DFT results

Q: What does LAK with a full core hole on r2SCAN geometries give for an O atom (neighbours Ga at 1.79 Å (which has 4 O), In at 2.09 Å (5 O), In at 2.21 Å (4 O); 2.82 Å from the defect) at an O vacancy (charge 0; the missing O was bonded to 1 In, 1 Ga and 1 Zn; nearest metals In at 1.5 Å, Zn at 1.7 Å, Ga at 2.7 Å, Zn at 2.9 Å and Zn at 3.5 Å) in amorphous InGaZnO4 of low density (4.75 g/cm³) (1 eV broadening, energy scale calibrated to ZnO's measured peak) (remark: not checked against measurements; a learned potential made the glass; includes a lasting rearrangement of the glass)?
A: The peak cross-section of the O K-edge absorption (1st of 3 peaks) is 0.88 Mb, the peak cross-section of the O K-edge absorption (2nd of 3 peaks) is 0.83 Mb and the peak cross-section of the O K-edge absorption (3rd of 3 peaks) is 0.52 Mb.